Computed values

We ran r2SCAN+rVV10 on Ba4Ir2CuZn (space group P-6m2) and found that its mean Bader basin volume (Ba) is 45.5 Å³, its mean Bader basin volume (Ir) is 31.5 Å³, its mean Bader basin volume (Cu) is 18.5 Å³ and its mean Bader basin volume (Zn) is 18.6 Å³.

We ran r2SCAN+U on Bi12FeO20 (space group I222) and found that its mean Bader basin volume (Bi) is 19.9 Å³, its mean Bader basin volume (Fe) is 8.8 Å³ and its mean Bader basin volume (O) is 14.2 Å³.